Compound, Symmetry, System, Theory, Substitution energy [eV]
YSc₄InN₆, P3m1, "zirconium dopant on a scandium site (site 3 of 4), 1 of 12 replaced", r²SCAN+SOC, -0.11
Hf₄MoGe₃, C2/c, "silicon dopant on a germanium site (next to 2 Ge and 8 Hf), 1 of 12 replaced", r²SCAN, -0.38